Simulation summary

compound & space group & theory & shear modulus (Hill average) [GPa] & Young's modulus (Hill average) [GPa] & highest zone-centre vibration of the computed cell [cm⁻¹] & energy of mixing from Sn3Ge3Si4 and Pb3Ge3Si4 in the Cm structure [meV/atom] & Poisson's ratio (Hill average) & longitudinal speed of sound in a polycrystal [km/s] \\
\hline
Sn2PbGe3Si4 & Pm & PET-MAD-S 1.6 (machine-learned potential) & 31.87 & 81.14 & 461.6 & -1.503 & 0.273 & 4.525 \\